Calculated properties

| Crystal | Symmetry | System | Method | net spin magnetic moment per cell [Bohr magnetons] | Maximum local spin moment [Bohr magnetons] |
|---|---|---|---|---|---|
| LuLiC2O6 | #148 | mercury incorporated on the lithium sublattice, 1 of 4 replaced | LDA | 0.999 | 0.414 |